At the HSE level, a defect pair of a missing aluminum atom and a magnesium-for-aluminum substitution in AlN (aluminium nitride) (charge 0, spin 1, about Cs symmetry, nucleus: N with 2 Al at 1.85 Å and 1 Mg at 2.02 Å, 3.5 Å from the atom with the most spin) (remark: the ground state is unsure; may be spin-contaminated) shows a local p-channel spin population (PAW-sphere projection) of -0.491 electrons.